First-principles data

According to r2SCAN on r2SCAN+rVV10 geometries, an O atom (in CH3AlClO3; bonded to 2 O; accepting an H bond from O) of the adsorbed product of the step O-AlMeCl* + O3 → O-AlCl(OOOMe)* (earlier: AlMe2Cl monomer binds at O-H and loses Me as CH4) on hydroxylated α-Al2O3(0001) (15.3 bridging OH/nm²) (adsorbed at a surface density of 0.73 × 10¹⁴ per cm²) (remark: the product may have lower forms; less sure, as electrons probably drifted into a level that the hole pulls down) has a Bader atomic charge q(O) in the core-hole final state, hole charge counted of -0.03 e and a gain in QTAIM electron population of the adsorbate due to the core hole (exaggerates the charge transfer) of 0.17. At the PW6B95-D3(BJ)//ωB97X-D3(BJ) level, the reactant complex of the gas-phase ligand exchange Ni(acac)2 + AlH(CH3)2 → NiH(acac) + Al(acac)(CH3)2 (triplet; acac: acetylacetonate) (remark: not checked against measurements; a ground state's spin is unsure) shows an enthalpy change from the free reactants at 298 K of -116.8 kJ/mol. According to HSE06 on r2SCAN geometries, an O atom (neighbours Zn at 1.93 Å (which has 4 O), Zn at 1.98 Å (4 O), Zn at 2.00 Å (4 O), Zn at 2.02 Å (4 O); 3.18 Å from the defect) at an O vacancy (charge +1; the missing O was bonded to 1 Ga and 2 Zn; nearest metals Ga at 1.6 Å, Zn at 1.9 Å, Zn at 2.1 Å, Ga at 2.9 Å and Zn at 3.4 Å) in amorphous oxide of Ga and Zn in the atomic ratio 1:2 (remark: a learned potential made the glass; this form is never the stable one in HSE06) has a N_s↑ − N_s↓ in the atom's PAW sphere of 0.003 electrons and a p component of the local spin magnetization in the PAW sphere of 0.042 electrons. According to PBEsol on HSE06 geometries, the Hf_{Ge}–P_{Ge} pair in alpha-quartz germanium(IV) oxide (P3121) (charge 0, spin 1/2, about C1 symmetry, nucleus: Ge with 4 O at 1.73 to 1.75 Å, 3.2 Å from the atom with the most spin) (remark: this charge is never the stable one) has an e²qQ/h of ⁷³Ge of 10.1 MHz and a net spin within the atom's Voronoi cell of 0.018 electrons.